Computed values

crystal & symmetry & case & functional & result & measured \\
\hline
Sc5Bi & Cmmm & - & hybrid DFT (HSE06) & computed band gap 0.00 eV & - \\
V3WCN2 & Imm2 & - & DFT (PBEsol) & volume 9.8 A^3/atom & - \\
skippenite (Bi2Se2Te) & R-3m & +1.5% equibiaxial strain in (11-20) & HSE06+D3 & lattice constant c 30.51 Å; density ρ 7.382 g/cc; average nearest-neighbor distance ⟨d_NN⟩ 2.928 Å; smallest first-neighbour distance of bismuth 2.852 Å; maximum first-shell bond length around bismuth 3.235 Å; ε_⊥ (normal to the (11-20) plane) -0.670 % & unstrained Bi2Se2Te (skippenite, R-3m): density 7.94 g/cm³ (calculated from X-ray cell); unstrained Bi2Se2Te (tetradymite-type, R-3m): a = 4.183, c = 29.137 Å \\
ScTaO4 & Cmmm & - & B3LYP & computed band gap 4.09 eV & - \\